Computed values

defect chalcopyrite Ga₂HgTe₄ by r2SCAN -> high-frequency dielectric constant ε_∞ (r2SCAN) 9.88
CaGe₆N₈ in Imm2, orthorhombic by r2SCAN -> high-frequency dielectric constant ε_∞ (r2SCAN) 4.94
Bi₂OS₂ in P4/nmm, tetragonal by r2SCAN -> high-frequency dielectric constant ε_∞ (r2SCAN) 13.69
Lu₂TeO₆ in P4₂/mnm, tetragonal by r2SCAN -> high-frequency dielectric constant ε_∞ (r2SCAN) 3.84